Calculated properties

Q: What does PET-OMat-S (machine-learned potential) give for rhombohedral AlRhH₆ (No. 166)?
A: The mean atomic volume is 6.9 Å3/atom.

Q: What does PET-OMat-S (machine-learned potential) give for U2CoPtPb (Pmc21)?
A: The mean atomic volume is 20.8 Å3/atom.

Q: What does MS2 give for GeC (P-4m2) (remark: doubtful: it relaxed to a cell whose proportions differ from the given one's by over 8%)?
A: The theoretical band gap is 0.00 eV.

Q: What does r2SCAN give for tetragonal Hf₂RuPdP₂ (No. 115)?
A: The orientationally averaged effective hole mass (harmonic average) is 0.609 m0, the G_Hill is 53.66 GPa, the Hill Young's modulus EH is 145.5 GPa, the second-order elastic constant C11 is 256.8 GPa and the second-order elastic constant C12 is 109.9 GPa.

Task: estimate the PBEsol result for monoclinic Au₂CdTe₂ (No. 11).
Answer: density of states N(E) averaged over approximately EF ± 0.2 eV 0.385 states/eV per atom

Task: estimate the DD-r2SCANH result for monoclinic C₆N₆O₃ (No. 4).
Answer: theoretical smallest direct gap 5.369 eV

Task: estimate the HSE06 result for hexagonal AlSn (No. 187) (remark: doubtful: it includes the strain energy of another functional's geometry).
Answer: E_form 0.21 eV atom⁻¹

Q: What does LDA give for tetragonal Ag₃AuIn₈ (No. 89)?
A: The density of states N(E) averaged over approximately EF ± 0.4 eV is 0.362 states/eV per atom.

Task: estimate the HSE06 result for orthorhombic Ca₃ScNSb₂ (No. 71) (uniaxial strain ε = +1% along [010]).
Answer: cell length a 4.487 angstrom, b 4.765 angstrom, unit cell dimension c 16.00 angstrom, mass density 4.103 g/cm3, average nearest-neighbor distance ⟨dNN⟩ 2.613 angstrom and shortest bond length from Ca to its first coordination sphere 2.382 angstrom

Task: estimate the r2SCAN result for SiO2 (P6322) (-1.6% uniaxial strain along [0001]).
Answer: electron band mass 0.58 m0
In experiments on SiO2 (amorphous), the electron mass is 0.5 m_e (film, tunnelling effective mass, thermally grown thin oxide, Fowler-Nordheim tunnelling).

Q: What does HSE03 give for cubic LiCu₃ZrTe₄ (No. 215) (sheared by +3.6% between the [001] and [110] axes)?
A: The theoretical band gap is 1.96 eV.

Q: What does LDA+U give for cubic Ba₂FeTaO₆ (No. 225) (spin-parallel state)?
A: The net magnetic moment μ is 0.50 Bohr magnetons per atom.